Formula & Space group & Case & Method & Remark & Result \\
\hline
amorphous indium gallium zinc oxide with an atomic ratio of In:Ga:Zn = 10:1:1 & - & In atom (bonded to 6 O; 3.91 Å from the defect) at interstitial H (charge -1; as a hydroxyl; nearest metals Zn at 2.5 Å, In at 2.6 Å, In at 2.7 Å, In at 3.4 Å and In at 3.6 Å) & HSE06 on r2SCAN geometries & such values missed their lab check, which had only other elements; a learned potential made the glass; it may ionize in a larger cell; metals trap two of the electrons, and in HSE06 such forms are almost never as stable as charge +1; includes a lasting rearrangement of the glass & ¹¹⁵In nuclear quadrupole coupling constant (C_Q) -252 MHz \\
diamond cubic Si & Fd-3m, #227 & nearest-neighbor Oᵢ–In(Si) pair, charge 0, spin 1/2, about Cs symmetry, nucleus: In with 4 Si at 2.51 to 2.65 Å, part of the defect, 2.65 Å from the atom with the most spin & r2SCAN on HSE06 geometries & the isotropic part lacks core polarization; in a test radical the isotropic part was over 25% off the all-electron value & A_iso(¹¹⁵In) -164 MHz; ¹¹⁵In dipolar hyperfine coupling T (A∥ = A_iso + 2T) 85.6 MHz \\
amorphous indium gallium zinc oxide with an atomic ratio of In:Ga:Zn = 1:1:2 & - & In atom (with a share of the trapped electrons; neighbours O at 2.11, 2.15, 2.42 and 2.63 Å; nearest metal Zn at 2.56 Å; 1.63 Å from the defect) at an O vacancy (charge 0; the missing O was bonded to 1 In and 3 Zn; nearest metals In at 1.6 Å, Zn at 1.8 Å, Zn at 2.3 Å, Zn at 2.4 Å and Ga at 3.6 Å) & LAK ΔSCF on r2SCAN geometries & not checked against measurements; a learned potential made the glass & core-electron binding energy shift ΔCEBE of In 3d from the In mean in the defect-free film -0.10 eV \\
Cu (111), bare & - & reaction Hf(NMe2)4 → C8H23HfN4* + H* (by C-H scission; Hf(NMe2)4 = tetrakis(dimethylamido)hafnium) at a full inhibitor layer of trichloro(propyl)silane (bound by Si(nPr)Cl3 → SiC3H7Cl2* + Cl*; 2.0 per nm²), A = 1.48 nm², P = 10 Pa & transition-state theory on optB88-vdW//r2SCAN+rVV10 & not checked against measurements; an unconfirmed saddle; assumes that the H is carried off; the inhibitors move aside, over an unknown barrier; with estimated vibrations & log10 of the net rate per site in s⁻¹ at 150 °C, ignoring competing reactions 1.8; log10 of the net rate per site in s⁻¹ at 250 °C, ignoring competing reactions 0.4; log10 of the net rate per site in s⁻¹ at 350 °C, ignoring competing reactions -0.5 \\
bond scission of adsorbed CCN that gives C2* and N* on ruthenium (10-15) & - & - & harmonic transition-state theory on rev-vdW-DF2 & this method missed its lab check on barriers & base-10 logarithm of the forward reaction rate constant in s⁻¹ at 200 °C -2.3; base-10 logarithm of the forward reaction rate constant in s⁻¹ at 300 °C 0.3; base-10 logarithm of the forward reaction rate constant in s⁻¹ at 400 °C 2.2; log10 of the reverse rate constant in s⁻¹ at 300 °C, per site at unit coverages -8.0 \\
oxygen-vacancy–hydrogen complex near the interface of an amorphous SiO₂ film on amorphous InGaZnO₄ & - & 0.8 angstroms inside the InGaZnO₄ (amorphous) from interface 1 & HSE & one site in one model; a lower structure may be missing; the passivant doesn't stay bonded at the defect; includes a wider rearrangement of the stack; not checked against measurements & energy released on binding a free H atom, with the Fermi level at the valence-band maximum of amorphous InGaZnO₄ 5.74 eV; binding energy of H relative to a free H atom (positive if bound), Fermi level at midgap of amorphous InGaZnO₄ 4.43 eV; detachment energy of hydrogen as a free atom when the Fermi level lies at the conduction band edge of amorphous InGaZnO₄ 3.12 eV \\
wurtzite Al0.83Sc0.17N with Y on 2.08% of the cation sites & - & stress-free, one quasi-random Al39Sc8YN48 cell & r²SCAN & the same calculation in r2SCAN+rVV10 missed its lab check & k_t² 11.5 % \\
gaseous Ga(dmp)3 & - & dmp: 3-dimethylaminopropyl & PBE0-D3(BJ) & - & permanent electric dipole moment 0.38 D; energy of the highest occupied molecular orbital -5.92 eV; theoretical E_gap (HOMO-LUMO) 5.69 eV; zero-point vibrational energy 1323.3 kJ/mol; S° at T = 298 K 684 J/(mol K); harmonic wavenumber of the strongest infrared band 2972 cm-1 \\